Task: estimate the r2SCAN+rVV10 result for the band of the Si-Si stretch of Si bonded to three Cl and Si (mixed with the symmetric Si-Cl stretch of Cl bonded to Si; one mode per cell) at the reacting site after the step O-SiMe3* + Si2Cl6 → O-Si(SiCl3)Cl2* + SiMe3Cl (earlier: SiMe3(NMe2) binds at O-H and loses NMe2 as HNMe2; SiCl3 = trichlorosilyl) on α-cristobalite SiO2(101) with 4.9 single silanols per nm² (1.6 nm² cell) (remark: the product may have lower forms).
Answer: average length of the stretching bonds 2.322 Å, interatomic force constant along the bond axis, from the Cartesian Hessian 12.7 eV/Å² and proportion of the band due to the named motion 41 %

Task: estimate the PBEsol result for the band of the C-C stretch of CH bonded to two C and Ru (mixed with the skeletal bend at CH bonded to two C and Ru; C-C stretch of CH2 bonded to two C; the lower in wavenumber of 2 such; one mode per cell) at the reacting site after the step Ru(chd)(CO)3 → Ru(chd)(CO)2* + CO (chd = 1,3-cyclohexadiene) on β-Si<sub>3</sub>N<sub>4</sub>(0001) functionalized with NH<sub>2</sub> at 6.0/nm² and NH at 6.0/nm² (1.5 nm² cell) (remark: the product may have lower forms).
Answer: average length of the stretching bonds 1.431 Å